Calculated properties

compound & space group & method & theoretical band gap [eV] \\
\hline
GdCo2B2C & I4/mmm & r²SCAN & 0.0 \\
Li2PbF4 & I422 & HSE06 & 5.5 \\
GaGeSe & P-3m1 & HSE06 with spin-orbit coupling & 0.7 \\
YbCuGeH & P4/nmm & GGA-PBE & 0.0 \\